Simulation summary

compound  symmetry  system  theory  remark  result  lab value
Sn3SiC4  P3m1  -  PET-OMat-S (machine-learned potential)  -  max. Γ phonon freq. (computed cell) 1076 1/cm  -
Ag2ReTcO8  I-4  -  PBE  doubtful  c-axis lattice parameter 11.60 angstrom; average bond length from Re to its 4 closest atoms 1.749 angstrom  -
AlIn  P4/mmm  -  PBE  doubtful: it includes the strain energy of another functional's geometry  alloy formation energy referenced to the I4/mmm phases of indium and aluminum 189.2 meV per atom  -
Sc3InN4  P21/m  (010) surface, 6.5 Å film  PBE  -  CBM depth below vacuum 3.15 eV  -
VCl3  R-3  -  r2SCAN  -  maximum atom-resolved spin moment 1.863 Bohr magnetons  -
zinc rhodium oxide (ZnRh2O4)  Fd-3m  -  PBE  -  formation energy per atom -0.95 eV atom⁻¹  -
TiNbSi2 (010) surface  Immm  d_slab = 8.9 Å  WC  -  D(E) averaged from about 0.2 eV below to about 0.2 eV above E_F 0.644 states/eV per atom  -
wurtzite cadmium sulphide (10-10) surface  -  d_slab = 7.2 Å  PBE0@PBE  -  calculated energy gap 3.23 eV  bulk CdS (P63mc): band gap = 2.4 eV (295 K)
MgMnGe  -  (001) surface slab, thickness ~13 Å, Ga replacing the outermost Mg atoms  PBEsol  -  magnetic moment per atom 0.73 Bohr magnetons per atom  -
IrCuGe2  Pnnm  -  PET-MAD-S 1.6 (machine-learned potential)  -  G_VRH 70.76 GPa; modulus of elasticity (Hill average) 183.3 GPa  -
Ge2SSe  P21/m  ultrathin sheet, 2-layer  PBE  -  CBM depth below vacuum 3.47 eV  -
SrZn2Sb2  P-3m1  neutral H in an interstitial position (H_i), 30-atom simulation cell, with respect to the elemental phases  r2SCAN  doubtful: it includes the strain energy of another functional's geometry  defect formation enthalpy ΔH_f 1.43 eV  -
alpha-rubidium tetrafluoroaluminate  P4/mbm  -  PBE  -  calculated largest energy gap near the Fermi level 6.921 eV; calculated energy of the lowest unoccupied state relative to the highest occupied state 6.921 eV  -
HfTaSe4  -  Cl on the Se site (Cl_Se) (next to 1 Hf and 2 Ta) in a sheet, in-plane strain ε_xx = ε_yy = -3%, 6.25% Cl  r2SCAN  -  D(E) averaged from about 0.4 eV below to about 0.4 eV above E_F 0.255 states/eV per atom  -
PdTaNbSe6  Cm  P on the Se site (P_Se) (site 1 of 6), 1 of 30 replaced  SevenNet-0 (machine-learned potential)  doubtful: it includes the strain energy of another functional's geometry  substitution energy 0.75 eV  -
In2AlGaAs3Sb  Pm  Zn on the Al site (Zn_Al), 1 of 4 replaced  PBEsol  -  unit cell dimension a 6.936 angstrom; lattice parameter b 4.143 angstrom; c-axis lattice parameter 7.390 angstrom; doped-site bond distance d_avg, averaged over the 4 nearest neighbours 2.478 angstrom; atomic volume change ΔΩ/Ω_0 -0.734 %  -
Co3Ag3Sb2  P4mm  Sn on the Sb site (Sn_Sb) (13-fold site), doped with 25% tin  optB88-vdW  -  D(E) averaged from about 0.4 eV below to about 0.4 eV above E_F 0.913 states/eV per atom; spin polarisation in the vicinity of the Fermi level -38.38 %; total magnetization of the cell 6.698 Bohr magnetons; maximum atom-resolved spin moment 1.453 Bohr magnetons  -
In2Ga2PAs3  Pmm2  -  PBEsol  -  unit cell dimension a 4.101 angstrom; lattice parameter b 8.233 angstrom; c-axis lattice parameter 5.838 angstrom; D_calc 5.263 g cm⁻³; mean nearest-neighbour (NN) spacing 2.471 angstrom; average bond length from Ga to its 4 closest atoms 2.454 angstrom  -
Si3GeSn2  Imm2  -  r2SCAN  -  calculated energy gap 0.33 eV  -
TiVGe4  F222  -  SevenNet-l3i5 (machine-learned potential)  -  bulk modulus B 113 GPa  -
WGeSi (110) surface  P4/mmm  d_slab = 6.9 Å  PBEsol  -  surface energy 2.20 J/m²  -
Fe  Fm-3m  (111) surface, 3.9 Å film  WC  -  calculated energy gap 0.00 eV  bulk Fe (phase not stated): band gap = 0 eV (a metal, no gap)
bismuth-I (10-11) surface  -  d_slab = 18.6 Å  SevenNet-0 (machine-learned potential)  -  surface energy 0.19 J/m²  Bi (phase not stated): mean surface energy = 0.55 J/m² (523 K, approximate value)
vanadium nitride (VN)  F-43m  (110) surface, d_slab = 10.8 Å  LDA  -  vacuum work function 4.85 eV  VN (Fm-3m): work function = 3.56 eV
briartite (Cu2FeGeS4)  -  Ga on the Ge site (Ga_Ge), 1 of 4 replaced  PET-OMat-S (machine-learned potential)  -  substitution energy -0.96 eV  -
RhIrO4  Cmmm  neutral Ir-on-Rh antisite, 24-atom cell, from the pure elements  MACE-MPA-0 (machine-learned potential)  -  defect formation enthalpy ΔH_f 0.05 eV  -
Mg3Zn2O5 (001) surface  Immm  d_slab = 15.0 Å  r2SCAN  doubtful: it includes the strain energy of another functional's geometry  surface energy 2.36 J/m²  -
HfTiGe2Si2 (110) surface  F222  d_slab = 4.3 Å  LDA  doubtful  vacuum work function 3.76 eV  -
YSc (11-20) surface  P-6m2  d_slab = 13.8 Å  PBEsol  -  D(E) averaged from about 0.2 eV below to about 0.2 eV above E_F 1.952 states/eV per atom  -
GeTi3O8  Immm  neutral vacancy on the Ti sublattice (V_Ti) (site 1 of 2), 36 atoms per supercell  PBEsol  doubtful: the moment doesn't fit the electron count, so bands are partly filled on this k-mesh  calculated largest energy gap near the Fermi level 1.773 eV; calculated energy of the lowest unoccupied state relative to the highest occupied state 0.000 eV  -
Ni4Pt2GeSi5  Pm  -  PBE  -  V/N 13.1 A^3/atom  -
InAlO3  Cc  -  HSE06  -  calculated E_g^dir 4.092 eV  -